Simulation summary

Compound & Symmetry & Method & Result \\
\hline
VLa$_{3}$O$_{6}$ & Cmc2$_{1}$, No. 36 & HSE06, on the structure from r²SCAN & electronic contribution to the dielectric constant 4.05 \\
Ga$_{4}$La$_{2}$Ba$_{6}$O$_{15}$ & Cc, No. 9 & DFT-r2SCAN & electronic contribution to the dielectric constant 3.95; wavenumber of the lowest optical phonon at the Γ point 29 cm^-1; highest optical phonon frequency for q → 0 including the nonanalytic term 717 cm^-1 \\
magnesium orthovanadate & Cmce, No. 64 & DFT-r2SCAN & electronic contribution to the dielectric constant 3.56; wavenumber of the lowest optical phonon at the Γ point 144 cm^-1; highest optical phonon frequency for q → 0 including the nonanalytic term 959 cm^-1 \\
perovskite neodymium chromite & - & HSE06, on the structure from r²SCAN & electronic contribution to the dielectric constant 4.80 \\
wolframite-type ScTaO4 & P2/c & DFT-r2SCAN & electronic contribution to the dielectric constant 4.67; wavenumber of the lowest optical phonon at the Γ point 115 cm^-1; highest optical phonon frequency for q → 0 including the nonanalytic term 832 cm^-1 \\
bismuth scandate & R3c, No. 161 & DFT-r2SCAN & electronic contribution to the dielectric constant 5.43; wavenumber of the lowest optical phonon at the Γ point 76 cm^-1; highest optical phonon frequency for q → 0 including the nonanalytic term 668 cm^-1 \\
Sc2SnO5 & C2/c & DFT-HSE06 & electronic contribution to the dielectric constant 3.57; wavenumber of the lowest optical phonon at the Γ point 115 cm^-1; highest optical phonon frequency for q → 0 including the nonanalytic term 824 cm^-1 \\
Mn$_{3}$Ca$_{2}$O$_{8}$ & C2/m, No. 12 & HSE06, on the structure from r²SCAN & electronic contribution to the dielectric constant 4.85 \\
barium metavanadate & C222, No. 21 & DFT-HSE06 & electronic contribution to the dielectric constant 3.36; wavenumber of the lowest optical phonon at the Γ point -13 cm^-1; highest optical phonon frequency for q → 0 including the nonanalytic term 1052 cm^-1 \\
ScHo$_{3}$O$_{6}$ & R-3, No. 148 & DFT-HSE06 & electronic contribution to the dielectric constant 3.65; wavenumber of the lowest optical phonon at the Γ point 88 cm^-1; highest optical phonon frequency for q → 0 including the nonanalytic term 651 cm^-1 \\
Ca2BeSi2O7 & P-421m & DFT-r2SCAN & electronic contribution to the dielectric constant 2.85; wavenumber of the lowest optical phonon at the Γ point 93 cm^-1; highest optical phonon frequency for q → 0 including the nonanalytic term 1107 cm^-1 \\
OsNd$_{6}$O$_{12}$ & R-3, No. 148 & HSE06, on the structure from r²SCAN & electronic contribution to the dielectric constant 4.44 \\